Simulation summary

| Formula | Space group | Functional | Remark | Maximum zone-center phonon frequency (no LO-TO splitting) [cm^-1] |
|---|---|---|---|---|
| TiCrN | No. 129 | HSE | without LO-TO splitting | 639 |